First-principles data

Ta-site Zn in amorphous Ta₅₀Si₂₀N₃₀, averaged over the different sites
functional: RPBE on r2SCAN geometries
remark: not checked against measurements; a learned potential made the glass
energy of substitution with Zn and Ta chemical potentials taken from the bulk elements: 1.47 eV

one Ru atom filling a single Sc vacancy 0.2 Å beneath the Al/Sc-terminated (111) facet of Al₃Sc
functional: RPBE on rescaled rev-vdW-DF2 geometries
remark: the same calculation in rev-vdW-DF2 missed its lab check on pure metals
substitution energy E_sub (Ru on the Sc site, elemental solid reference states): 0.42 eV
energy of the impurity at this site relative to the same kind of site 4.9 Å deep (negative means more stable here): -0.97 eV

substitutional Hf at a site 5.4 Å below the Cu(100) surface
functional: BEEF-vdW on rescaled rev-vdW-DF2 geometries
remark: the same calculation in rev-vdW-DF2 missed its lab check on pure metals
substitution energy E_sub (Hf on the Cu site, elemental solid reference states): 0.18 eV

N_Al defect 4.2 Å beneath the Al/Ni-terminated (110) surface of NiAl, nitrogen relaxes away from the ideal site
functional: BEEF-vdW on rescaled rev-vdW-DF2 geometries
remark: the same calculation in rev-vdW-DF2 missed its lab check on pure metals
substitution energy E_sub with NH₃ gas minus 3/2 H₂ as the N reservoir and solid Al as the Al reservoir: 4.44 eV

substitutional As at the Ti site 1.3 Å below the Al-terminated γ-TiAl(110) surface, indexing convention: 4 atoms per unit cell
functional: r2SCAN+rVV10 on rescaled rev-vdW-DF2 geometries
remark: the same calculation in rev-vdW-DF2 missed its lab check on pure metals; the slab may have a lower magnetic state
substitution energy E_sub with AsH₃ gas minus 3/2 H₂ as the As reservoir and solid Ti as the Ti reservoir: -0.93 eV
energy of the impurity at this site relative to the same kind of site 4.2 Å deep (negative means more stable here): -0.42 eV

Mo in place of one Si atom in the top plane of the Si-terminated ZrSi2(021) surface, axes c < a < b
functional: r2SCAN+rVV10 on rescaled rev-vdW-DF2 geometries
remark: the same calculation in rev-vdW-DF2 missed its lab check on pure metals
substitution energy E_sub (Mo on the Si site, elemental solid reference states): 2.88 eV
energy of the impurity at this site relative to the same kind of site 5.6 Å deep (negative means more stable here): 0.84 eV

Al-terminated Al₃Ti(110) surface with one Al atom at 5.4 Å depth replaced by Hf
functional: BEEF-vdW on rescaled rev-vdW-DF2 geometries
remark: the same calculation in rev-vdW-DF2 missed its lab check on pure metals
substitution energy E_sub (Hf on the Al site, elemental solid reference states): 1.18 eV

B in place of one N atom 4.8 Å below the N-terminated ε-TaN(10-11) surface
functional: BEEF-vdW on rescaled rev-vdW-DF2 geometries
remark: the same calculation in rev-vdW-DF2 missed its lab check on pure metals
substitution energy (B taken from gaseous BH3 minus 3/2 H2, N returned to gaseous NH3 minus 3/2 H2): 0.82 eV

substitutional Co at a site 2.2 Å below the Ta(110) surface
functional: BEEF-vdW on rescaled rev-vdW-DF2 geometries
remark: the same calculation in rev-vdW-DF2 missed its lab check on pure metals; its moment differs between functionals, so its structure may too
formation energy of substitutional Co with respect to elemental solid Ta and ferromagnetic bulk Co: 0.28 eV

W-site Mg in amorphous W₂N, averaged over the different sites
functional: PBEsol on r2SCAN geometries
remark: not checked against measurements; a learned potential made the glass
energy of substitution with Mg and W chemical potentials taken from the bulk elements: 0.60 eV

Cu occupying a single Si vacancy 2.6 Å below the MnP-type RhSi(011) surface with Si termination, lattice constants ordered b < a < c
functional: RPBE on rescaled rev-vdW-DF2 geometries
remark: the same calculation in rev-vdW-DF2 missed its lab check on pure metals
substitution energy E_sub (Cu on the Si site, elemental solid reference states): 2.45 eV
energy of the impurity at this site relative to the same kind of site 4.2 Å deep (negative means more stable here): 0.06 eV

substitutional Ga at a site 2.2 Å below the Nb(110) surface
functional: r2SCAN+rVV10 on rescaled rev-vdW-DF2 geometries
remark: the same calculation in rev-vdW-DF2 missed its lab check on pure metals
substitution energy E_sub with GaH₃ gas minus 3/2 H₂ as the Ga reservoir and solid Nb as the Nb reservoir: -2.10 eV
energy of the impurity at this site relative to the same kind of site 4.6 Å deep (negative means more stable here): 0.36 eV